Computed values

Crystal  Method  Separation work [J/m²]  Interlayer shear force constant per unit area [GPa/nm]  Interlayer gap d_gap (nucleus to nucleus) [Å]
bilayer NbOCl2  r²SCAN+rVV10  0.215  23.3  2.349